MnCu3 in I4/mmm; DFT-r2SCAN; Mn 3d PDOS per atom integrated over occupied states: 5.6; DOS-weighted average of E − EF over occupied Mn 3d states: -3.27 eV; Cu 3d PDOS per atom integrated over occupied states: 9.8; DOS-weighted average of E − EF over occupied Cu 3d states: -3.27 eV
K2MnHf2Se6 in C2/m; r2SCAN+rVV10; K 3p PDOS per atom integrated over occupied states: 6.0; potassium 3p band centre (filled states only, valence band top at zero): -13.97 eV; Mn 3d PDOS per atom integrated over occupied states: 5.3; manganese 3d band centre (filled states only, valence band top at zero): -2.72 eV; Hf 5d PDOS per atom integrated over occupied states: 2.6; Se 4p PDOS per atom integrated over occupied states: 4.8
La2Cu3Zn5 in Ibam; DFT-r2SCAN; La 5d PDOS per atom integrated over occupied states: 2.9; DOS-weighted average of E − EF over occupied La 5d states: -2.10 eV; La 4f PDOS per atom integrated over occupied states: 0.2; DOS-weighted average of E − EF over occupied La 4f states: -1.56 eV; Cu 3d PDOS per atom integrated over occupied states: 9.8; DOS-weighted average of E − EF over occupied Cu 3d states: -3.14 eV
barium manganese carbonate in R-3, no. 148; r2SCAN+U; O 2p PDOS per atom integrated over occupied states: 4.9; oxygen 2p band centre (filled states only, valence band top at zero): -4.08 eV
MnSnTeO6 in P321, no. 150; r2SCAN+U; Te 5s PDOS per atom integrated over occupied states: 0.7; tellurium 5s band centre (filled states only, valence band top at zero): -10.74 eV; Te 5p PDOS per atom integrated over occupied states: 1.2; tellurium 5p band centre (filled states only, valence band top at zero): -6.54 eV; O 2p PDOS per atom integrated over occupied states: 5.1; oxygen 2p band centre (filled states only, valence band top at zero): -3.79 eV
Na2Li3IrO6 in C2/m, no. 12; DFT-r2SCAN; Ir 5d PDOS per atom integrated over occupied states: 5.9; DOS-weighted average of E − EF over occupied Ir 5d states: -5.70 eV; O 2p PDOS per atom integrated over occupied states: 5.0; DOS-weighted average of E − EF over occupied O 2p states: -2.53 eV
Hf2ZrCu4Ge4 in Immm, no. 71; DFT-r2SCAN; Hf 5d PDOS per atom integrated over occupied states: 3.2; DOS-weighted average of E − EF over occupied Hf 5d states: -3.14 eV; Zr 4d PDOS per atom integrated over occupied states: 3.2; DOS-weighted average of E − EF over occupied Zr 4d states: -2.64 eV; Cu 3d PDOS per atom integrated over occupied states: 9.7; DOS-weighted average of E − EF over occupied Cu 3d states: -4.18 eV
Na2ThGeS4 in P2/m, no. 10; DFT-r2SCAN; Th 6d PDOS per atom integrated over occupied states: 2.3; Th 5f PDOS per atom integrated over occupied states: 0.6; thorium 5f band centre (filled states only, valence band top at zero): -1.86 eV; Ge 4s PDOS per atom integrated over occupied states: 1.9; germanium 4s band centre (filled states only, valence band top at zero): -5.99 eV; Ge 4p PDOS per atom integrated over occupied states: 1.7